Relaxed structures from a DFT study of these cases:
- an O vacancy with added 2 H near the interface of HfO2 on GaN(0001)
- an O vacancy near the interface of HfO2 on GaN(0001)

They can include metastable forms and reference structures, such as a clean host or a free molecule. Learned potentials proposed many of the starting structures, and made any amorphous part.

A periodic cell (Ga75H6Hf36N75O72, charge +4), relaxed in r2SCAN:
264
Lattice="11.4785 0 0 -0.4415 11.47 0 0.3635 -0.1144 23.3649" pbc="T T T"
N 6.736 0.47 0.095
N 8.966 2.662 0.143
N 5.781 3.478 0.097
N 2.567 4.094 0.095
N 10.279 7.908 0.066
N 1.007 10.312 0.077
N 0.628 1.768 0.175
N 10.999 4.773 0.152
N 4.862 6.463 0.179
N 1.83 7.08 0.25
N 7.007 8.685 0.195
N 4.151 9.401 0.172
N 8.021 5.686 0.282
N 9.361 11.01 0.271
N 3.681 1.069 0.368
Ga 0.549 8.492 0.727
Ga 8.84 9.14 0.658
Ga 8.499 0.904 0.815
Ga 7.552 3.852 0.823
Ga 4.376 4.649 0.759
Ga 9.845 6.154 0.827
Ga 5.839 10.124 0.828
Ga 2.814 10.677 0.758
Ga 0.138 0.055 0.908
Ga 5.412 1.709 0.863
Ga 2.285 2.302 0.948
Ga 10.742 2.998 0.88
Ga 1.241 5.311 0.886
Ga 6.651 6.918 0.964
Ga 3.549 7.701 0.954
N 4.434 4.65 2.747
N 0.503 8.478 2.714
N 8.883 9.218 2.681
N 2.726 10.748 2.746
N 0.071 0.04 2.827
N 8.467 0.834 2.766
N 5.38 1.618 2.799
N 10.671 3.081 2.836
N 7.569 3.887 2.782
N 1.345 5.385 2.822
N 9.775 6.172 2.785
N 5.813 10.049 2.783
N 2.275 2.341 2.866
N 6.663 6.931 2.861
N 3.57 7.708 2.861
Ga 6.704 0.343 3.42
Ga 3.616 1.051 3.411
Ga 8.892 2.605 3.428
Ga 5.787 3.407 3.406
Ga 2.695 4.137 3.441
Ga 11.067 4.878 3.447
Ga 8.015 5.665 3.433
Ga 4.884 6.415 3.436
Ga 1.782 7.189 3.408
Ga 10.21 7.978 3.363
Ga 7.133 8.752 3.386
Ga 4.05 9.507 3.415
Ga 0.971 10.231 3.405
Ga 9.322 10.985 3.382
Ga 0.502 1.82 3.473
N 10.195 7.972 5.342
N 6.684 0.322 5.371
N 3.591 1.063 5.37
N 0.48 1.832 5.428
N 8.879 2.606 5.403
N 5.788 3.386 5.366
N 2.688 4.134 5.396
N 11.067 4.891 5.415
N 7.992 5.675 5.389
N 4.891 6.434 5.381
N 1.791 7.189 5.37
N 7.116 8.74 5.352
N 4.029 9.492 5.371
N 0.937 10.244 5.373
N 9.315 11.009 5.354
Ga 11.517 0.032 5.993
Ga 8.443 0.809 5.998
Ga 5.357 1.589 5.972
Ga 2.264 2.334 5.982
Ga 10.637 3.11 6.03
Ga 7.551 3.891 5.991
Ga 4.46 4.654 5.983
Ga 1.362 5.412 5.998
Ga 9.756 6.201 5.987
Ga 6.657 6.966 5.977
Ga 3.559 7.712 5.981
Ga 0.474 8.463 5.992
Ga 8.873 9.236 5.998
Ga 5.791 10.006 5.986
Ga 2.703 10.752 5.996
N 5.352 1.584 7.931
N 4.451 4.654 7.93
N 6.638 6.981 7.947
N 3.542 7.71 7.949
N 5.771 10.01 7.946
N 11.503 0.041 7.974
N 8.429 0.808 7.976
N 2.249 2.324 7.952
N 7.546 3.902 7.971
N 1.354 5.402 7.979
N 9.745 6.207 7.962
N 0.462 8.453 7.96
N 8.862 9.249 7.972
N 2.688 10.749 7.961
N 10.631 3.113 8.072
Ga 3.597 1.061 8.538
Ga 5.759 3.372 8.519
Ga 2.7 4.114 8.517
Ga 7.965 5.722 8.533
Ga 4.87 6.444 8.546
Ga 6.655 0.303 8.582
Ga 0.509 1.795 8.557
Ga 8.816 2.584 8.555
Ga 11.058 4.953 8.555
Ga 1.791 7.195 8.583
Ga 10.176 7.988 8.608
Ga 7.09 8.763 8.598
Ga 4.023 9.478 8.577
Ga 0.917 10.232 8.556
Ga 9.304 11.013 8.631
N 3.607 1.059 10.504
N 5.761 3.379 10.471
N 2.715 4.07 10.463
N 7.943 5.768 10.498
N 4.835 6.439 10.508
N 4.015 9.47 10.55
N 0.905 10.22 10.507
N 6.653 0.323 10.551
N 8.812 2.598 10.627
N 11.025 4.934 10.639
N 1.755 7.146 10.579
N 10.161 7.991 10.587
N 7.07 8.808 10.565
N 9.306 11.036 10.621
N 0.49 1.812 10.653
Ga 10.609 3.106 10.775
Ga 7.497 3.987 10.979
Ga 5.353 1.611 11.106
Ga 2.311 2.314 11.099
Ga 4.453 4.651 11.079
Ga 1.405 5.308 11.066
Ga 6.579 7.04 11.099
Ga 2.672 10.741 11.054
Ga 11.528 -0.031 11.232
Ga 8.39 0.77 11.234
Ga 9.67 6.239 11.178
Ga 3.524 7.706 11.162
Ga 0.454 8.47 11.155
Ga 8.824 9.26 11.28
Ga 5.735 10.052 11.255
O 7.34 4.224 12.825
O 1.759 5.006 12.896
O 6.214 7.184 12.924
H 8.8 9.222 12.863
O 2.561 10.897 12.876
O 5.456 1.705 13.029
O 2.472 2.234 13.027
O 4.524 4.562 12.973
O 3.285 7.816 13.037
O 8.148 0.776 13.149
O 9.328 6.565 13.097
H 9.116 7.524 13.087
O 0.592 8.436 13.063
O 5.56 10.242 13.148
O -0.156 11.356 13.079
Hf 7.215 2.541 13.869
Hf 1.521 6.791 13.86
Hf 6.126 5.509 14.042
Hf 4.048 0.619 14.138
Hf 0.753 1.482 14.144
H 9.89 3.384 14.186
Hf 3.086 3.862 14.174
Hf 4.9 8.51 14.216
Hf 1.425 9.839 14.402
O 9.152 3.735 14.694
Hf 7.089 11.033 14.748
O 11.408 5.779 14.835
O 4.734 6.576 14.898
O 6.812 8.974 14.941
O 3.439 10.159 15.03
O 2.058 0.447 15.115
O 6.125 3.6 15.129
Hf 9.425 6.051 15.194
O 10.614 1.531 15.328
O 1.395 3.115 15.262
O 2.528 5.523 15.274
O 1.833 7.987 15.433
O 5.637 0.392 15.499
O 3.892 2.342 15.508
O 7.411 6.084 15.502
O 7.785 1.553 15.642
O 0.02 9.866 15.829
O 8.706 10.519 15.83
O 9.626 7.752 16.209
O 4.524 8.48 16.348
Hf 0.86 4.752 16.42
Hf 3.587 6.791 16.627
Hf 10.826 -0.08 16.682
Hf 9.248 2.758 16.716
Hf 7.814 8.725 16.677
Hf 5.835 2.147 16.806
O 9.25 4.985 16.949
Hf 4.368 10.436 16.966
O 4.977 5.345 17.13
O 6.421 10.205 17.109
Hf 2.511 2.084 17.25
Hf 0.003 8.362 17.385
O 0.818 1.079 17.526
O 7.395 3.244 17.486
O 11.158 3.536 17.469
O 2.479 4.252 17.461
Hf 7.035 5.316 17.598
O 0.316 6.287 17.569
O 3.512 0.376 17.764
O 9.756 1.229 17.942
O 7.009 7.368 17.927
O 1.812 8.769 17.997
O 4.386 2.694 18.239
O 10.645 10.052 18.215
O 6.006 0.704 18.269
O 3.382 6.669 18.663
O 8.249 9.45 18.693
Hf 10.28 5.415 18.831
O 4.513 9.677 18.826
Hf 3.967 4.693 18.881
O 10.309 7.534 19.129
Hf 11.404 2.121 19.181
O 8.339 5.66 19.152
Hf 6.473 10.458 19.213
O 1.913 2.576 19.295
O 5.98 4.728 19.281
O 9.99 3.565 19.628
Hf 2.921 8.633 19.621
Hf 4.365 0.933 19.758
Hf 7.968 7.544 19.835
Hf 9.702 10.333 19.984
O 11.41 0.451 20.339
O 8.414 0.065 20.409
O 2.58 10.514 20.378
O 6.475 8.832 20.456
O 1.625 4.952 20.75
O 5.808 -0.091 20.757
O 5.582 2.351 20.753
O 1.492 7.594 20.826
O 4.113 4.664 20.988
O 10.22 5.761 21.021
O 11.383 9.652 21.015
O 4.065 7.641 21.065
O 9.127 8.667 21.1
Hf 6.193 4.341 21.239
O 2.941 1.386 21.253
O 11.55 2.768 21.27
O 7.954 3.269 21.284
O 6.906 6.402 21.29
Hf 10.963 7.671 21.292
Hf 7.166 1.257 21.502
Hf 1.13 11.182 21.499
Hf 1.982 3.171 21.55
Hf 9.941 3.843 21.703
Hf 2.778 6.244 21.704
Hf 5.761 7.999 22.117
H 9.759 10.999 22.623
H 3.984 1.058 22.719
H 8.246 5.804 22.657

A periodic cell (Ga75H6Hf36N75O72, charge +3, net moment 1 μB), relaxed in r2SCAN:
264
Lattice="11.4785 0 0 -0.4415 11.47 0 0.3635 -0.1144 23.3649" pbc="T T T"
N 6.728 0.459 0.092
N 8.957 2.647 0.13
N 5.774 3.46 0.091
N 2.561 4.078 0.085
N 10.272 7.897 0.067
N 1.003 10.298 0.079
N 0.615 1.733 0.17
N 10.989 4.76 0.151
N 4.856 6.448 0.172
N 1.824 7.07 0.243
N 7.001 8.673 0.197
N 4.146 9.388 0.174
N 8.014 5.674 0.277
N 9.352 10.992 0.275
N 3.676 1.052 0.364
Ga 0.543 8.48 0.729
Ga 8.833 9.126 0.666
Ga 8.492 0.889 0.811
Ga 7.546 3.838 0.817
Ga 4.369 4.633 0.756
Ga 9.838 6.143 0.827
Ga 5.834 10.113 0.831
Ga 2.806 10.662 0.762
Ga 0.129 0.03 0.917
Ga 5.404 1.693 0.867
Ga 2.273 2.285 0.931
Ga 10.738 2.978 0.868
Ga 1.237 5.296 0.875
Ga 6.644 6.904 0.963
Ga 3.544 7.684 0.954
N 4.431 4.635 2.744
N 0.501 8.462 2.716
N 8.881 9.203 2.686
N 2.723 10.734 2.748
N 0.068 0.021 2.831
N 8.465 0.819 2.761
N 5.378 1.605 2.8
N 10.669 3.065 2.823
N 7.567 3.874 2.775
N 1.345 5.371 2.812
N 9.772 6.159 2.782
N 5.811 10.036 2.785
N 2.272 2.328 2.853
N 6.661 6.916 2.86
N 3.567 7.693 2.86
Ga 6.705 0.331 3.425
Ga 3.611 1.041 3.412
Ga 8.891 2.592 3.426
Ga 5.789 3.394 3.41
Ga 2.691 4.122 3.441
Ga 11.066 4.862 3.443
Ga 8.015 5.649 3.439
Ga 4.882 6.399 3.438
Ga 1.779 7.171 3.413
Ga 10.207 7.961 3.372
Ga 7.131 8.737 3.391
Ga 4.048 9.493 3.418
Ga 0.968 10.216 3.413
Ga 9.318 10.973 3.391
Ga 0.501 1.806 3.469
N 10.196 7.955 5.347
N 6.69 0.311 5.373
N 3.591 1.054 5.368
N 0.483 1.819 5.413
N 8.881 2.593 5.39
N 5.794 3.375 5.367
N 2.687 4.122 5.394
N 11.069 4.878 5.401
N 7.998 5.659 5.394
N 4.893 6.42 5.381
N 1.79 7.172 5.374
N 7.119 8.726 5.354
N 4.031 9.478 5.371
N 0.937 10.23 5.375
N 9.315 10.998 5.359
Ga 11.519 0.028 6.003
Ga 8.45 0.806 6.015
Ga 5.359 1.578 5.974
Ga 2.257 2.321 5.992
Ga 10.64 3.097 6.035
Ga 7.562 3.871 6.007
Ga 4.46 4.637 5.986
Ga 1.354 5.393 6.013
Ga 9.766 6.179 6.005
Ga 6.662 6.949 5.982
Ga 3.559 7.697 5.984
Ga 0.474 8.45 6
Ga 8.877 9.223 6.005
Ga 5.796 9.995 5.989
Ga 2.704 10.741 5.997
N 5.358 1.573 7.928
N 4.458 4.639 7.93
N 6.645 6.966 7.948
N 5.78 10.001 7.945
N 11.509 0.04 7.974
N 8.444 0.81 7.988
N 2.244 2.314 7.953
N 10.64 3.099 8.02
N 7.567 3.879 7.982
N 1.343 5.382 7.991
N 9.762 6.181 7.978
N 3.544 7.696 7.95
N 0.463 8.444 7.965
N 8.871 9.236 7.975
N 2.693 10.739 7.957
Ga 3.598 1.057 8.533
Ga 5.776 3.359 8.522
Ga 2.7 4.1 8.521
Ga 7.977 5.703 8.538
Ga 4.876 6.429 8.543
Ga 6.67 0.299 8.583
Ga 0.487 1.809 8.604
Ga 8.875 2.583 8.619
Ga 11.049 4.891 8.621
Ga 1.787 7.176 8.584
Ga 10.177 7.968 8.622
Ga 7.101 8.752 8.6
Ga 4.029 9.47 8.571
Ga 0.917 10.229 8.554
Ga 9.315 11.005 8.639
N 3.623 1.052 10.493
N 5.774 3.371 10.472
N 2.722 4.064 10.468
N 7.953 5.754 10.499
N 4.84 6.427 10.506
N 4.026 9.464 10.539
N 0.917 10.21 10.503
N 6.667 0.315 10.551
N 0.506 1.794 10.624
N 8.855 2.596 10.647
N 1.758 7.138 10.577
N 10.158 7.982 10.606
N 7.081 8.793 10.559
N 9.321 11.026 10.622
N 11.022 4.892 10.669
Ga 7.523 3.964 10.978
Ga 2.684 10.737 11.04
Ga 5.364 1.602 11.103
Ga 2.31 2.297 11.084
Ga 4.46 4.636 11.078
Ga 1.394 5.295 11.064
Ga 6.584 7.021 11.08
Ga 3.528 7.7 11.141
Ga 0.455 8.466 11.148
Ga 11.547 -0.029 11.229
Ga 8.411 0.777 11.226
Ga 9.687 6.216 11.186
Ga 5.752 10.041 11.241
Ga 10.643 3.068 11.262
Ga 8.829 9.261 11.314
O 7.322 4.208 12.824
O 1.781 5.039 12.895
O 6.31 7.154 12.929
H 8.741 9.32 12.882
O 2.582 10.909 12.858
O 5.452 1.702 13.027
O 2.481 2.245 13.014
O 4.528 4.565 12.976
O 3.32 7.816 13.015
O 8.143 0.766 13.147
O 9.225 6.497 13.11
H 8.466 7.11 13.055
O 0.612 8.463 13.052
O 5.594 10.21 13.134
O -0.126 11.327 13.098
Hf 1.545 6.836 13.849
Hf 7.212 2.526 13.856
H 9.814 3.494 14.028
Hf 3.997 0.663 14.142
Hf 0.64 1.566 14.063
Hf 3.055 3.883 14.144
Hf 6.121 5.487 14.059
Hf 4.905 8.527 14.207
Hf 1.389 9.913 14.377
O 9.165 3.764 14.703
Hf 7.095 11.028 14.734
O 11.406 5.827 14.811
O 4.735 6.595 14.881
O 6.814 8.969 14.949
O 3.405 10.206 15.033
O 2.004 0.514 15.061
O 6.132 3.595 15.13
Hf 9.43 6.056 15.194
O 10.591 1.527 15.34
O 1.377 3.121 15.256
O 2.522 5.539 15.278
O 1.859 8.014 15.418
O 5.628 0.41 15.481
O 3.884 2.374 15.507
O 7.408 6.095 15.512
O 7.785 1.554 15.638
O 0.017 9.867 15.842
O 8.707 10.525 15.835
O 9.62 7.759 16.236
O 4.52 8.511 16.327
Hf 0.849 4.769 16.396
Hf 3.579 6.823 16.607
Hf 10.838 -0.067 16.676
Hf 9.254 2.765 16.692
Hf 7.815 8.736 16.679
Hf 5.836 2.16 16.788
Hf 4.363 10.465 16.948
O 9.249 4.992 16.954
O 4.975 5.364 17.115
O 6.417 10.218 17.107
Hf 2.5 2.103 17.21
Hf -0.014 8.372 17.387
O 0.821 1.09 17.534
O 7.395 3.254 17.477
O 11.16 3.55 17.468
O 2.46 4.26 17.452
Hf 7.037 5.326 17.591
O 0.304 6.296 17.561
O 3.5 0.393 17.746
O 9.762 1.243 17.941
O 7 7.381 17.933
O 1.802 8.775 17.994
O 4.378 2.707 18.218
O 10.638 10.063 18.224
O 5.995 0.716 18.261
O 3.373 6.684 18.644
O 8.239 9.462 18.7
Hf 3.96 4.706 18.849
Hf 10.278 5.421 18.828
O 4.501 9.699 18.816
O 10.308 7.54 19.137
Hf 11.407 2.136 19.175
O 8.336 5.671 19.151
Hf 6.46 10.47 19.207
O 1.92 2.598 19.296
O 5.97 4.742 19.275
O 9.992 3.576 19.634
Hf 2.914 8.656 19.61
Hf 4.349 0.948 19.738
Hf 7.959 7.555 19.833
Hf 9.692 10.353 19.986
O 11.406 0.468 20.339
O 8.401 0.083 20.41
O 2.557 10.53 20.371
O 6.465 8.847 20.46
O 5.793 -0.072 20.75
O 5.574 2.366 20.737
O 1.587 4.987 20.747
O 1.484 7.625 20.824
O 4.076 4.656 20.965
O 10.205 5.772 21.029
O 11.361 9.674 21.037
O 4.061 7.651 21.051
O 9.117 8.679 21.099
Hf 6.176 4.344 21.226
O 2.944 1.394 21.251
O 11.564 2.784 21.27
O 7.942 3.287 21.281
O 6.894 6.408 21.282
Hf 10.952 7.684 21.288
Hf 7.152 1.27 21.503
Hf 2 3.197 21.51
Hf 1.118 11.203 21.511
Hf 9.944 3.849 21.703
Hf 2.762 6.264 21.687
Hf 5.755 7.997 22.113
H 9.758 10.97 22.627
H 3.985 1.039 22.713
H 8.242 5.793 22.652

A periodic cell (Ga75H6Hf36N75O72, charge +2), relaxed in r2SCAN:
264
Lattice="11.4785 0 0 -0.4415 11.47 0 0.3635 -0.1144 23.3649" pbc="T T T"
N 6.728 0.454 0.086
N 8.957 2.645 0.129
N 5.774 3.455 0.092
N 2.563 4.072 0.083
N 10.992 4.758 0.15
N 10.272 7.896 0.059
N 1.003 10.295 0.073
N 0.616 1.73 0.166
N 4.86 6.444 0.171
N 1.827 7.066 0.242
N 7.002 8.669 0.195
N 4.148 9.385 0.175
N 8.016 5.671 0.273
N 9.353 10.988 0.271
N 3.678 1.048 0.359
Ga 0.543 8.476 0.724
Ga 8.835 9.122 0.666
Ga 8.493 0.886 0.806
Ga 7.546 3.835 0.816
Ga 4.37 4.629 0.755
Ga 9.841 6.141 0.824
Ga 5.836 10.109 0.831
Ga 2.807 10.658 0.759
Ga 0.131 0.027 0.914
Ga 5.407 1.689 0.865
Ga 2.275 2.282 0.927
Ga 10.738 2.975 0.865
Ga 1.24 5.291 0.873
Ga 6.644 6.901 0.961
Ga 3.549 7.68 0.951
N 4.436 4.63 2.743
N 0.504 8.457 2.712
N 8.885 9.198 2.685
N 2.726 10.729 2.745
N 0.071 0.016 2.827
N 8.468 0.814 2.756
N 5.383 1.599 2.799
N 2.276 2.323 2.848
N 10.673 3.06 2.818
N 7.571 3.869 2.773
N 1.349 5.365 2.808
N 9.775 6.154 2.778
N 5.816 10.031 2.785
N 6.665 6.911 2.859
N 3.572 7.688 2.858
Ga 6.711 0.327 3.429
Ga 3.615 1.037 3.413
Ga 8.896 2.586 3.427
Ga 5.794 3.39 3.413
Ga 2.694 4.117 3.442
Ga 11.07 4.856 3.443
Ga 8.02 5.643 3.442
Ga 4.886 6.393 3.441
Ga 1.783 7.165 3.414
Ga 10.211 7.955 3.374
Ga 7.135 8.731 3.394
Ga 4.052 9.488 3.419
Ga 0.971 10.211 3.412
Ga 9.321 10.969 3.393
Ga 0.505 1.801 3.469
N 10.202 7.946 5.348
N 6.699 0.305 5.375
N 3.598 1.048 5.367
N 0.489 1.813 5.407
N 8.888 2.586 5.386
N 5.802 3.369 5.368
N 2.693 4.117 5.392
N 11.075 4.869 5.395
N 8.005 5.65 5.394
N 4.899 6.413 5.382
N 1.796 7.164 5.372
N 7.125 8.719 5.355
N 4.037 9.472 5.371
N 0.943 10.225 5.372
N 9.32 10.993 5.358
Ga 11.524 0.024 6.009
Ga 8.459 0.804 6.028
Ga 5.366 1.572 5.979
Ga 2.261 2.316 5.998
Ga 10.646 3.09 6.045
Ga 7.573 3.861 6.019
Ga 4.466 4.63 5.992
Ga 1.356 5.384 6.023
Ga 9.775 6.166 6.014
Ga 6.67 6.941 5.987
Ga 3.565 7.69 5.988
Ga 0.481 8.444 6.001
Ga 8.884 9.218 6.009
Ga 5.802 9.99 5.994
Ga 2.709 10.736 6.001
N 5.369 1.567 7.929
N 2.252 2.308 7.949
N 4.467 4.631 7.934
N 6.653 6.957 7.949
N 3.551 7.688 7.95
N 5.788 9.995 7.949
N 11.515 0.033 7.97
N 8.456 0.806 7.996
N 10.649 3.087 8.009
N 7.583 3.868 7.988
N 1.346 5.372 7.992
N 9.773 6.162 7.98
N 0.474 8.437 7.96
N 8.879 9.227 7.976
N 2.701 10.734 7.958
Ga 3.605 1.057 8.536
Ga 5.791 3.353 8.53
Ga 2.704 4.093 8.529
Ga 7.987 5.692 8.546
Ga 6.683 0.297 8.592
Ga 0.489 1.807 8.637
Ga 4.883 6.422 8.551
Ga 1.792 7.163 8.587
Ga 10.189 7.95 8.613
Ga 7.108 8.743 8.602
Ga 4.036 9.462 8.576
Ga 0.921 10.226 8.556
Ga 9.327 10.999 8.646
Ga 8.905 2.577 8.669
Ga 11.054 4.859 8.665
N 3.64 1.052 10.491
N 5.787 3.368 10.477
N 2.727 4.061 10.474
N 7.96 5.748 10.505
N 4.851 6.424 10.51
N 4.034 9.454 10.544
N 0.924 10.203 10.502
N 6.679 0.309 10.557
N 0.52 1.782 10.602
N 1.766 7.13 10.575
N 10.173 7.963 10.585
N 7.088 8.786 10.563
N 9.332 11.014 10.638
N 8.884 2.592 10.666
N 11.028 4.853 10.677
Ga 7.553 3.946 10.979
Ga 2.693 10.738 11.028
Ga 5.375 1.599 11.111
Ga 2.302 2.286 11.077
Ga 4.466 4.629 11.074
Ga 1.379 5.283 11.068
Ga 6.602 7.015 11.099
Ga 0.464 8.459 11.137
Ga 11.567 -0.01 11.228
Ga 8.428 0.789 11.232
Ga 9.715 6.184 11.171
Ga 3.53 7.688 11.151
Ga 5.76 10.04 11.243
Ga 8.849 9.242 11.277
Ga 10.681 3.031 11.579
O 7.333 4.234 12.825
O 2.586 10.926 12.842
O 1.788 5.079 12.903
O 6.208 7.178 12.924
H 8.81 9.18 12.86
O 5.458 1.709 13.033
O 2.487 2.263 13.012
O 4.53 4.562 12.975
O 3.289 7.827 13.03
O 0.588 8.481 13.046
O 9.311 6.558 13.091
H 9.1 7.518 13.06
O 5.598 10.199 13.136
O -0.111 11.34 13.117
O 8.128 0.741 13.161
Hf 7.227 2.533 13.842
Hf 1.51 6.865 13.87
Hf 0.543 1.651 14.013
H 9.798 3.503 13.983
Hf 6.12 5.492 14.042
Hf 3.951 0.694 14.143
Hf 3.035 3.907 14.127
Hf 4.912 8.501 14.176
Hf 1.355 9.98 14.352
O 9.171 3.782 14.698
Hf 7.055 11.033 14.746
O 11.4 5.835 14.842
O 4.726 6.574 14.893
O 6.821 8.962 14.941
O 1.988 0.565 15.039
O 3.354 10.235 15.038
O 6.143 3.598 15.118
Hf 9.408 6.041 15.163
O 10.559 1.542 15.349
O 1.363 3.127 15.259
O 2.506 5.553 15.29
O 5.596 0.42 15.482
O 3.884 2.41 15.513
O 7.393 6.093 15.511
O 1.789 8.023 15.458
O 7.763 1.562 15.638
O -0.007 9.89 15.825
O 8.691 10.536 15.833
O 9.613 7.752 16.202
O 4.496 8.519 16.294
Hf 0.839 4.776 16.4
Hf 3.571 6.826 16.599
Hf 10.826 -0.052 16.665
Hf 9.241 2.777 16.682
Hf 7.821 8.742 16.662
Hf 5.822 2.174 16.767
Hf 4.335 10.469 16.926
O 9.236 5.002 16.952
O 4.965 5.364 17.122
O 6.397 10.221 17.083
Hf 2.488 2.104 17.177
Hf 0.001 8.38 17.34
O 0.806 1.102 17.53
O 7.383 3.264 17.474
O 11.142 3.562 17.475
O 2.447 4.253 17.458
Hf 7.03 5.332 17.584
O 0.306 6.304 17.577
O 3.482 0.398 17.744
O 9.749 1.254 17.941
O 6.999 7.39 17.923
O 1.788 8.804 18.008
O 4.365 2.708 18.216
O 10.629 10.057 18.203
O 5.983 0.724 18.252
O 3.36 6.69 18.641
O 8.226 9.475 18.687
Hf 3.949 4.706 18.843
Hf 10.265 5.426 18.819
O 4.494 9.693 18.798
O 10.28 7.541 19.13
Hf 11.397 2.143 19.169
O 8.322 5.674 19.152
Hf 6.443 10.477 19.185
O 1.909 2.599 19.305
O 5.962 4.745 19.273
O 9.984 3.584 19.638
Hf 2.911 8.66 19.607
Hf 4.339 0.966 19.72
Hf 7.957 7.565 19.817
Hf 9.688 10.358 19.965
O 11.402 0.47 20.329
O 8.392 0.087 20.398
O 2.554 10.531 20.37
O 6.459 8.856 20.453
O 5.781 -0.065 20.734
O 5.567 2.373 20.732
O 1.578 4.988 20.75
O 1.477 7.627 20.823
O 4.071 4.665 20.962
O 10.199 5.776 21.031
O 11.356 9.678 21.025
O 4.056 7.654 21.054
O 9.109 8.693 21.091
Hf 6.172 4.348 21.218
O 2.942 1.394 21.252
O 11.552 2.78 21.274
O 7.935 3.286 21.28
O 6.893 6.415 21.276
Hf 10.941 7.689 21.272
Hf 7.142 1.266 21.493
Hf 1.988 3.193 21.502
Hf 1.115 11.204 21.503
Hf 9.936 3.853 21.7
Hf 2.755 6.266 21.682
Hf 5.758 7.997 22.103
H 8.243 5.793 22.649
H 9.758 10.958 22.623
H 3.987 1.035 22.709
